Computed values

r2SCAN gives a Dy4Be3Al3As9(30-31) slab in P-3m1, trigonal a surface energy of 0.57 J/m2.